Calculated properties

Task: estimate the DFT (r2SCAN) result for a Cu substitutional on Ti (Cu_Ti) in titanium silicon carbide (Ti3SiC2) [P63/mmc] (lowest-energy inequivalent site).
Answer: partial charge on copper from Bader analysis 0.39 e, local magnetic moment on Cu 0.0 μB, trace of the relaxation volume tensor -1.3 Å³, shortest Cu-C interatomic distance 2.11 Å and shortest Cu-Si interatomic distance 2.65 Å

Task: estimate the DFT (r2SCAN) result for a single interstitial Cu atom in a-GeSe (charge state 0, ground-state site in each structural model, averaged over models) (remark: a learned potential made the glass; charge or spin leaves the guest in some cells; an electronic state is unsure).
Answer: Bader partial charge of copper 0.32 e and total magnetic moment 1 μB

Task: estimate the DFT (r2SCAN) result for an interstitial Cu atom in organosilicate glass (SiCOH) with a single methyl group per Si (charge state +1, averaged over cells) (remark: the glass is a bond-switching model).
Answer: q_Bader(Cu) at the starting point of migration 0.72 e, total magnetization at the starting point of the migration path 0 μB, nearest-neighbour distance of Cu in the initial state of migration 1.91 Å and lattice strain energy of the amorphous network before the migration jump 0.54 eV

Task: estimate the DFT (r2SCAN) result for Cu migration by the vacancy mechanism in Ru [P63/mmc] (on Ru's site, paired with a vacancy of Ru).
Answer: Bader charge on Cu at the saddle point 0.02 e, local magnetic moment on Cu in the transition state 0.02 μB, relaxation volume ΔV_rel at the transition state -3.4 Å³ and minimum Cu-Ru distance at the transition state 2.47 Å

Task: estimate the DFT (r2SCAN) result for an extra Cu atom in amorphous Ta3N5 (charge +1, mean over cells) (remark: a learned potential made the glass).
Answer: q_Bader(Cu) at the starting point of migration 0.66 e, total magnetization at the starting point of the migration path 0 μB, nearest-neighbour distance of Cu in the initial state of migration 1.98 Å and lattice strain energy of the amorphous network before the migration jump 0.52 eV

Task: estimate the r2SCAN on r2SCAN+rVV10 geometries result for a surface Cu atom (bonded to 9 Cu, and to Al of the adsorbate; level with the adsorbate-free surface's top heavy atom) beside reacted AlH3(NMe3) (split into C3H11AlN (on Cu) and H (on Cu)) on bare Cu(111) (coverage 1.14 per nm²) (remark: other products may be lower).
Answer: Bader atomic charge q(Cu) in the electronic ground state -0.17 e and Cu Bader charge (core-hole state, incl. hole charge) 0.34 e

Task: estimate the DFT (r2SCAN) result for a Cu substitutional on N (Cu_N) in zirconium nitride (ZrN) [Fm-3m].
Answer: partial charge on copper from Bader analysis -1.68 e, local magnetic moment on Cu 0.0 μB, trace of the relaxation volume tensor 11.0 Å³ and shortest Cu-Zr interatomic distance 2.42 Å

Q: What does DFT (r2SCAN) give for a single interstitial Cu atom in a-SnO2 (charge state +2, averaged over cells) (remark: a learned potential made the glass)?
A: The q_Bader(Cu) at the starting point of migration is 1.19 e, the total magnetization at the starting point of the migration path is 1 μB, the nearest-neighbour distance of Cu in the initial state of migration is 1.92 Å and the lattice strain energy of the amorphous network before the migration jump is 1.77 eV.